[HSE06] ordered Hf0.5Ti0.5N [R3m], neutral antisite Hf on the Ti sublattice (HfTi), 28-atom simulation cell: D(E) averaged from about 0.4 eV below to about 0.4 eV above E_F = 0.277 states/eV per atom